{"formula": "tetragonal Ru5 Ti1 W4", "sg": "#123", "case": "+1.6% biaxial strain in the (001) plane", "xc": "LDA", "near-Fermi-level density of states (DOS, window half-width ≈ 0.2 eV) [states/eV per atom]": 0.877}
{"formula": "trigonal C2 Ge1 Pb2 Sn1", "sg": "#156", "case": "on the lattice of GeTa2C2Sn", "xc": "LDA", "theoretical bandgap [eV]": 0.00}
{"formula": "orthorhombic Mo1 Nb1", "sg": "#65", "case": "at 16 GPa", "xc": "LDA", "volume per atom [A^3/atom]": 15.0}
{"formula": "HfPtTe4", "sg": "P2/m", "case": "at 2 GPa", "xc": "rVV10", "volume per atom [A^3/atom]": 28.4}
{"formula": "TiTaRuAl", "sg": "P4mm", "case": "on the lattice of TiTaRuCo", "xc": "PBEsol", "theoretical bandgap [eV]": 0.00}
{"formula": "trigonal Bi2 Ca1 Mg2", "sg": "#164", "case": "-4.5% uniaxial strain along [11-20], other dimensions held", "xc": "PBEsol", "theoretical bandgap [eV]": 0.47}
{"formula": "rhombohedral Lu1 Rb1 Se2", "sg": "#166", "case": "+1.5% uniaxial strain along [0001]", "xc": "WC", "theoretical bandgap [eV]": 1.87}
{"formula": "orthorhombic Ge1 O6 Pb2 Zr1", "sg": "#38", "case": "Amm2 order with 50% unlike pairs", "xc": "LAK", "orientationally averaged effective hole mass (harmonic average) [m₀]": 0.578}
{"formula": "rhombohedral Cd1 Hg1 S1 Se1", "sg": "#160", "xc": "PBEsol", "remark": "without LO-TO splitting", "maximum zone-center phonon frequency (no LO-TO splitting) [1/cm]": 257}
{"formula": "SiO2", "sg": "I41/amd", "case": "+4.5% biaxial strain in the (100) plane", "xc": "PBEsol", "static dielectric constant ε_0": 12.1, "experiment": "unstrained SiO2 (amorphous, fused quartz): static permittivity 3.9 (at 1 MHz)"}
{"formula": "GeSi2N4", "sg": "Pm", "case": "+1% biaxial strain in the (001) plane", "xc": "PBE", "volume per atom [A^3/atom]": 11.4}
{"formula": "Fe3Co4Ni5", "sg": "P2/m", "case": "+1.5% shear strain between [001] and [010]", "xc": "PBEsol", "average nearest-neighbor distance [Å]": 2.430, "smallest first-neighbour distance of cobalt [Å]": 2.429, "first-shell Co bond distance (max.) [Å]": 2.486}
{"formula": "monoclinic Ge1 O6 Zr2", "sg": "#5", "case": "+1.5% uniaxial strain along [001], other dimensions held", "xc": "PBE", "average electron effective mass [m₀]": 0.72}
{"formula": "TiMoS4", "sg": "P-6m2", "case": "on the lattice of WMoS4", "xc": "PBE+D3(BJ)", "elastic modulus C44 [GPa]": 8.79}
{"formula": "tetragonal Hf1 O6 Ru1 Sr2", "sg": "#123", "case": "-1.5% biaxial strain in the (110) plane", "xc": "optB88-vdW", "near-Fermi-level density of states (DOS, window half-width ≈ 0.2 eV) [states/eV per atom]": 0.413, "spin polarization around the Fermi energy [%]": -1.73, "max. atomic spin moment m_s [μB]": 0.537}
{"formula": "rock-salt ZnO", "sg": "#225", "case": "+1.6% biaxial strain in the (001) plane, other dimensions held", "xc": "PBEsol", "orientationally averaged effective hole mass (harmonic average) [m₀]": 0.762, "E_strain [meV per atom]": 5.600, "half-trace of the in-plane stress tensor (compression negative) [GPa]": 5.857, "experiment": "unstrained ZnO (P63mc): hole mass 0.59 m_e (overall value)"}
{"formula": "tetragonal Ca1 Hf2 O6 Sr1", "sg": "#121", "case": "-3.6% biaxial strain in the (001) plane", "xc": "PET-MAD-S 1.6 (machine-learned potential)", "volume per atom [A^3/atom]": 12.6}
{"formula": "monoclinic Mg4 Se3 Te1", "sg": "#8", "case": "+3% biaxial strain in the (001) plane", "xc": "HSEsol", "theoretical bandgap [eV]": 2.81}
{"formula": "rhombohedral Al5 As2 P3", "sg": "#160", "xc": "PBEsol", "orientationally averaged effective hole mass (harmonic average) [m₀]": 0.300}
{"formula": "cubic BaCl2", "sg": "#225", "xc": "PBE", "ν_VRH": 0.325, "polycrystalline longitudinal sound velocity [km s⁻¹]": 3.612, "shear sound speed (polycrystalline) [km s⁻¹]": 1.841, "elastic Debye temperature θ_D [K]": 190.2}
{"formula": "PbGeO3", "sg": "R32", "xc": "PBE", "average electron effective mass [m₀]": 0.58}
{"formula": "hexagonal N1 Y1", "sg": "#187", "xc": "PBEsol", "crystallographic density D_x [g/cm^3]": 5.943, "average nearest-neighbor distance [Å]": 2.438, "a-axis lattice constant [Å]": 3.316, "c-axis length [Å]": 3.019, "minimum Y–neighbor distance d_min [Å]": 2.438, "experiment": "N1 Y1 (Fm-3m): density 5.89 g/cm³ (X-ray density)"}
{"formula": "orthorhombic Al1 Hf1 Lu1 Nb1", "sg": "#25", "xc": "PET-OMat-S (machine-learned potential)", "remark": "without LO-TO splitting", "maximum zone-center phonon frequency (no LO-TO splitting) [1/cm]": 250}
{"formula": "Nb1 Pd1 Ta1 Te6", "case": "nanosheet", "xc": "PBEsol", "work function φ [eV]": 4.64}
{"formula": "monoclinic Al1 N5 Sc4", "sg": "#12", "xc": "PBE", "remark": "doubtful: the gap is so narrow that the bands may be inverted", "orientationally averaged effective hole mass (harmonic average) [m₀]": 0.388}
{"formula": "tetragonal Hf1 O4 Zr1", "sg": "#115", "case": "+1.6% biaxial strain in the (001) plane, other dimensions held", "xc": "PBE", "E_strain [meV per atom]": 10.16, "half-trace of the in-plane stress tensor (compression negative) [GPa]": 8.734}
{"formula": "pyrite-type PtP2", "sg": "#205", "xc": "PBEsol", "orientationally averaged effective hole mass (harmonic average) [m₀]": 0.222, "G_VRH [GPa]": 125.2, "Young's modulus (Voigt–Reuss–Hill average) [GPa]": 310.0, "elastic modulus C11 [GPa]": 430.9, "elastic modulus C12 [GPa]": 79.83}
{"formula": "trigonal Ga3 In1 P4", "sg": "#156", "xc": "PET-OMAD-S (machine-learned potential)", "volume per atom [A^3/atom]": 21.4}
{"formula": "monoclinic Mn1 Ni2 S6 Sn1", "sg": "#8", "xc": "rev-vdW-DF2", "near-Fermi-level density of states (DOS, window half-width ≈ 0.2 eV) [states/eV per atom]": 0.549}
{"formula": "tetragonal Hf1 O6 Sr1 Ti2", "sg": "#123", "xc": "PBE", "remark": "doubtful: it includes the strain energy of another functional's geometry", "formation energy [eV atom⁻¹]": -2.72}
{"formula": "D023 HfAl3", "case": "+0.75% biaxial strain in the (100) plane", "xc": "PBE", "theoretical bandgap [eV]": 0.00, "experiment": "unstrained HfAl3 (I4/mmm): band gap 0 eV (metallic, no gap)"}
{"formula": "monoclinic Ga1 In1 O3", "sg": "#8", "case": "+1.5% uniaxial strain along [010]", "xc": "PBE+D3", "average electron effective mass [m₀]": 0.16}